{"formula": "a-InGaZnO4 cooled at a rate of 270 × 10¹² K/s", "case": "In atom (bonded to 6 O; 2.79 Å from the defect) at interstitial H (charge +1; as a hydroxyl; nearest metals Ga at 2.5 Å, Ga at 2.6 Å, Ga at 2.7 Å, In at 2.8 Å and Zn at 2.8 Å)", "xc": "LAK on r2SCAN geometries", "remark": "such values missed their lab check, which had only other elements; a learned potential made the glass", "quadrupole coupling C_Q of ¹¹⁵In [MHz]": 132}
{"formula": "amorphous indium gallium zinc oxide with an atomic ratio of In:Ga:Zn = 2:1:1", "case": "In atom (bonded to 5 O; 2.23 Å from the defect) at an O vacancy (charge +2; the missing O was bonded to 3 In and 1 Zn; nearest metals Zn at 2.1 Å, In at 2.2 Å, In at 2.8 Å, In at 2.9 Å and Ga at 3.1 Å)", "xc": "r2SCAN meta-GGA", "remark": "such values missed their lab check, which had only other elements; a learned potential made the glass; includes a lasting rearrangement of the glass", "quadrupole coupling C_Q of ¹¹⁵In [MHz]": 231, "field-gradient asymmetry η": 0.27}
{"formula": "amorphous indium gallium zinc oxide with an atomic ratio of In:Ga:Zn = 4:2:3", "case": "In atom (bonded to 5 O; 3.57 Å from the defect) at an O vacancy (charge 0; the missing O was bonded to 2 In and 1 Ga; nearest metals Ga at 1.4 Å, In at 1.8 Å, In at 2.3 Å, Zn at 2.7 Å and Zn at 3.4 Å)", "xc": "HSE06 on r2SCAN geometries", "remark": "such values missed their lab check, which had only other elements; a learned potential made the glass; the sign means little, as η is near 1", "quadrupole coupling C_Q of ¹¹⁵In [MHz]": 175}
{"formula": "amorphous InZnO_x (In/Zn = 1/1)", "case": "In atom (bonded to 6 O; 3.31 Å from the defect) at interstitial H (charge +1; as a hydroxyl; nearest metals In at 2.5 Å, In at 2.6 Å, In at 2.9 Å, In at 3.2 Å and Zn at 3.2 Å)", "xc": "HSE06 on r2SCAN geometries", "remark": "such values missed their lab check, which had only other elements; a learned potential made the glass; includes a lasting rearrangement of the glass; the sign means little, as η is near 1", "quadrupole coupling C_Q of ¹¹⁵In [MHz]": -93}
{"formula": "amorphous In-Ga-Zn oxide (In:Ga:Zn = 3:1:1)", "case": "In atom (bonded to 6 O; 3.72 Å from the defect) at an O vacancy holding one H (charge +1; as H on metal; the missing O was bonded to 3 In; nearest metals In at 2.1 Å, In at 2.1 Å, In at 2.1 Å, Ga at 3.5 Å and In at 3.8 Å)", "xc": "LAK on r2SCAN geometries", "remark": "such values missed their lab check, which had only other elements; a learned potential made the glass", "quadrupole coupling C_Q of ¹¹⁵In [MHz]": 215}
{"formula": "amorphous InGaO_x (In/Ga = 1/2)", "case": "In atom (bonded to 6 O at 2.17 to 2.26 Å), melt-quench model no. 2, without defects", "xc": "HSE06 on r2SCAN geometries", "remark": "such values missed their lab check, which had only other elements; a learned potential made the glass", "quadrupole coupling C_Q of ¹¹⁵In [MHz]": 147}
{"formula": "amorphous In-Ga-Zn oxide (In:Ga:Zn = 5:1:3)", "case": "In atom (bonded to 6 O at 2.04 to 2.48 Å), defect-free, quenched sample 4", "xc": "r2SCAN with semicore states", "remark": "such values missed their lab check, which had only other elements; a learned potential made the glass; the sign means little, as η is near 1", "quadrupole coupling C_Q of ¹¹⁵In [MHz]": -355}
{"formula": "amorphous indium gallium zinc oxide with an atomic ratio of In:Ga:Zn = 5:1:6", "case": "In atom (bonded to 6 O; 3.59 Å from the defect) at an O vacancy (charge 0; the missing O was bonded to 1 In and 3 Zn; nearest metals In at 1.5 Å, Zn at 1.8 Å, Zn at 1.9 Å, Zn at 2.6 Å and Zn at 3.0 Å)", "xc": "HSE06 on r2SCAN geometries", "remark": "such values missed their lab check, which had only other elements; a learned potential made the glass", "quadrupole coupling C_Q of ¹¹⁵In [MHz]": 250}
{"formula": "amorphous In-Ga oxide (In:Ga = 3:1)", "case": "In atom (bonded to 6 O; 2.93 Å from the defect) at interstitial H (charge -1; as a hydroxyl; nearest metals In at 2.7 Å, In at 2.7 Å, In at 2.7 Å, In at 2.8 Å and In at 2.9 Å)", "xc": "r2SCAN meta-GGA", "remark": "such values missed their lab check, which had only other elements; a learned potential made the glass; it may ionize in a larger cell; metals trap two of the electrons, and in HSE06 such forms are almost never as stable as charge +1", "quadrupole coupling C_Q of ¹¹⁵In [MHz]": -204, "field-gradient asymmetry η": 0.76}
{"formula": "amorphous InZnO_x (In/Zn = 1/2)", "case": "In atom (bonded to 6 O; 3.83 Å from the defect) at an O vacancy (charge +2; the missing O was bonded to 3 In and 2 Zn; nearest metals Zn at 2.2 Å, In at 2.4 Å, In at 2.4 Å, Zn at 2.4 Å and In at 2.6 Å)", "xc": "LAK on r2SCAN geometries", "remark": "such values missed their lab check, which had only other elements; a learned potential made the glass", "quadrupole coupling C_Q of ¹¹⁵In [MHz]": 66}
{"formula": "amorphous indium gallium zinc oxide with an atomic ratio of In:Ga:Zn = 3:2:1", "case": "In atom (neighbours O at 2.06, 2.08, 2.12, 2.54 and 2.54 Å; H at 1.74 Å; nearest metal Zn at 3.03 Å; 1.74 Å from the defect) at interstitial H (charge -1; as H on metal; nearest metals In at 1.7 Å, In at 2.0 Å, Ga at 2.6 Å, Ga at 2.7 Å and Ga at 3.5 Å)", "xc": "r2SCAN meta-GGA", "remark": "such values missed their lab check, which had only other elements; a learned potential made the glass; usually not the lowest form at this charge", "quadrupole coupling C_Q of ¹¹⁵In [MHz]": -264, "field-gradient asymmetry η": 0.78}
{"formula": "amorphous indium gallium zinc oxide with an atomic ratio of In:Ga:Zn = 3:1:2", "case": "In atom (bonded to 5 O; 3.64 Å from the defect) at interstitial H (charge -1; as H on metal; nearest metals Zn at 1.8 Å, In at 1.8 Å, Ga at 2.3 Å, Zn at 2.6 Å and In at 3.5 Å)", "xc": "LAK on r2SCAN geometries", "remark": "such values missed their lab check, which had only other elements; a learned potential made the glass; usually not the lowest form at this charge", "quadrupole coupling C_Q of ¹¹⁵In [MHz]": -279}
{"formula": "amorphous In-Ga-Zn oxide (In:Ga:Zn = 4:1:1)", "case": "In atom (with a share of the trapped electrons; neighbours O at 2.11, 2.23, 2.27 and 2.32 Å; nearest metal Zn at 2.53 Å; 2.53 Å from the defect) at interstitial H (charge -1; as a hydroxyl; nearest metals Zn at 2.3 Å, In at 2.5 Å, In at 2.6 Å, In at 2.6 Å and In at 2.8 Å)", "xc": "r2SCAN meta-GGA", "remark": "such values missed their lab check, which had only other elements; a learned potential made the glass; it may ionize in a larger cell; metals trap two of the electrons, and in HSE06 such forms are almost never as stable as charge +1", "quadrupole coupling C_Q of ¹¹⁵In [MHz]": -320, "field-gradient asymmetry η": 0.17}
{"formula": "amorphous InZnO_x (In/Zn = 1/3)", "case": "In atom (with a share of the trapped electrons; neighbours O at 2.11, 2.21, 2.30 and 2.38 Å; nearest metal Zn at 2.86 Å; 1.42 Å from the defect) at an O vacancy holding one H (charge -1; as H on metal; the missing O was bonded to 1 In and 3 Zn; nearest metals In at 1.4 Å, Zn at 1.8 Å, Zn at 2.1 Å, Zn at 2.7 Å and Zn at 3.3 Å)", "xc": "HSE06 on r2SCAN geometries", "remark": "such values missed their lab check, which had only other elements; a learned potential made the glass; it may ionize in a larger cell; metals trap two of the electrons, and in HSE06 such forms are almost never as stable as charge +1", "quadrupole coupling C_Q of ¹¹⁵In [MHz]": 180, "field-gradient asymmetry η": 0.40}
{"formula": "amorphous indium gallium zinc oxide with an atomic ratio of In:Ga:Zn = 2:2:1", "case": "In atom (bonded to 5 O; 2.68 Å from the defect) at interstitial H (charge -1; as a hydroxyl; nearest metals Ga at 2.5 Å, In at 2.7 Å, Ga at 3.2 Å, In at 3.2 Å and Ga at 3.5 Å)", "xc": "LAK on r2SCAN geometries", "remark": "such values missed their lab check, which had only other elements; a learned potential made the glass; it may ionize in a larger cell; metals trap two of the electrons, and in HSE06 such forms are almost never as stable as charge +1; includes a lasting rearrangement of the glass", "quadrupole coupling C_Q of ¹¹⁵In [MHz]": 354}
{"formula": "amorphous In-Ga-Zn oxide (In:Ga:Zn = 1:2:1)", "case": "In atom (bonded to 6 O at 2.10 to 2.22 Å), defect-free, quenched sample 3", "xc": "HSE06 on r2SCAN geometries", "remark": "such values missed their lab check, which had only other elements; a learned potential made the glass", "quadrupole coupling C_Q of ¹¹⁵In [MHz]": -163}
{"formula": "amorphous In-Ga-Zn oxide (In:Ga:Zn = 1:3:2)", "case": "In atom (bonded to 6 O; 3.53 Å from the defect) at interstitial H (charge +1; as a hydroxyl; nearest metals Ga at 2.5 Å, Ga at 2.6 Å, In at 2.9 Å, In at 3.3 Å and Zn at 3.5 Å)", "xc": "r2SCAN meta-GGA", "remark": "such values missed their lab check, which had only other elements; a learned potential made the glass", "quadrupole coupling C_Q of ¹¹⁵In [MHz]": 232, "field-gradient asymmetry η": 0.72}
{"formula": "amorphous In2O3", "case": "In atom (bonded to 6 O at 2.12 to 2.35 Å), defect-free, quenched sample 2", "xc": "r2SCAN with semicore states", "remark": "such values missed their lab check, which had only other elements; a learned potential made the glass; the sign means little, as η is near 1", "quadrupole coupling C_Q of ¹¹⁵In [MHz]": -183}
{"formula": "amorphous InGaO_x (In/Ga = 1/1)", "case": "In atom (bonded to 7 O; to 6 O without the defect; 3.94 Å from the defect) at an O vacancy (charge 0; the missing O was bonded to 3 In and 1 Ga; nearest metals Ga at 1.7 Å, In at 2.0 Å, In at 2.5 Å, In at 2.7 Å and In at 3.2 Å)", "xc": "HSE06 on r2SCAN geometries", "remark": "such values missed their lab check, which had only other elements; a learned potential made the glass; it may ionize in a larger cell", "quadrupole coupling C_Q of ¹¹⁵In [MHz]": -217}
{"formula": "amorphous InGaO_x (In/Ga = 2/1)", "case": "In atom (bonded to 6 O at 2.09 to 2.46 Å), melt-quench model no. 1, without defects", "xc": "r2SCAN with semicore states", "remark": "such values missed their lab check, which had only other elements; a learned potential made the glass", "quadrupole coupling C_Q of ¹¹⁵In [MHz]": 307}
{"formula": "amorphous indium gallium zinc oxide with an atomic ratio of In:Ga:Zn = 2:3:1", "case": "In atom (bonded to 5 O; 3.03 Å from the defect) at interstitial H (charge -1; as a hydroxyl; nearest metals Ga at 2.4 Å, In at 2.6 Å, Ga at 2.6 Å, In at 3.0 Å and Zn at 3.1 Å)", "xc": "r2SCAN meta-GGA", "remark": "such values missed their lab check, which had only other elements; a learned potential made the glass; metals trap two of the electrons, and in HSE06 such forms are almost never as stable as charge +1", "quadrupole coupling C_Q of ¹¹⁵In [MHz]": 192, "field-gradient asymmetry η": 0.87}
{"formula": "amorphous indium gallium zinc oxide with an atomic ratio of In:Ga:Zn = 2:1:2", "case": "In atom (bonded to 4 O; 3.65 Å from the defect) at an O vacancy (charge +2; the missing O was bonded to 1 Ga and 3 Zn; nearest metals Ga at 1.8 Å, Zn at 2.0 Å, Zn at 2.2 Å, Zn at 2.7 Å and In at 3.6 Å)", "xc": "LAK on r2SCAN geometries", "remark": "such values missed their lab check, which had only other elements; a learned potential made the glass", "quadrupole coupling C_Q of ¹¹⁵In [MHz]": -177}
{"formula": "amorphous In-Ga oxide (In:Ga = 1:5)", "case": "In atom (bonded to 6 O at 2.13 to 2.64 Å), defect-free, quenched sample 2", "xc": "r2SCAN with semicore states", "remark": "such values missed their lab check, which had only other elements; a learned potential made the glass", "quadrupole coupling C_Q of ¹¹⁵In [MHz]": 332}
{"formula": "amorphous indium gallium zinc oxide with an atomic ratio of In:Ga:Zn = 10:1:1", "case": "In atom (bonded to 5 O and 1 H; to 5 O without the defect; 2.13 Å from the defect) at interstitial H (charge -1; as H on metal; nearest metals In at 1.8 Å, In at 2.1 Å, Ga at 2.9 Å, In at 3.6 Å and In at 3.7 Å)", "xc": "HSE06 on r2SCAN geometries", "remark": "such values missed their lab check, which had only other elements; a learned potential made the glass; usually not the lowest form at this charge", "quadrupole coupling C_Q of ¹¹⁵In [MHz]": -233}
{"formula": "amorphous InZnO_x (In/Zn = 5/1)", "case": "In atom (bonded to 5 O; to 4 O without the defect; 3.18 Å from the defect) at interstitial H (charge -1; as H on metal; nearest metals In at 1.9 Å, In at 2.3 Å, Zn at 2.6 Å, Zn at 2.9 Å and In at 3.2 Å)", "xc": "HSE06 on r2SCAN geometries", "remark": "such values missed their lab check, which had only other elements; a learned potential made the glass; usually not the lowest form at this charge", "quadrupole coupling C_Q of ¹¹⁵In [MHz]": 124}
{"formula": "amorphous indium gallium zinc oxide with an atomic ratio of In:Ga:Zn = 1:1:2", "case": "In atom (bonded to 6 O; 3.91 Å from the defect) at interstitial H (charge -1; as H on metal; nearest metals In at 1.8 Å, In at 1.9 Å, Zn at 2.2 Å, Zn at 2.9 Å and Zn at 3.2 Å)", "xc": "r2SCAN meta-GGA", "remark": "such values missed their lab check, which had only other elements; a learned potential made the glass; usually not the lowest form at this charge; includes a lasting rearrangement of the glass", "quadrupole coupling C_Q of ¹¹⁵In [MHz]": -195, "field-gradient asymmetry η": 0.77}